Compound & System & Method & Remark & Thermodynamic transition level ε(+1/0) relative to the Si valence band maximum [eV] \\
\hline
normal near-interface Si-Si bond with Cl introduced at the site in model 2 of the SiO₂/Si(001) stack & 1.9 Å deep in Si, measured from interface 1 & HISS & one site in one model; a metastable level in HSE06; the defect moves or rebonds away from this site; includes a wider rearrangement of the stack; a lower state of another sort isn't counted; the same calculation in HSE06 missed its lab check & 0.94 \\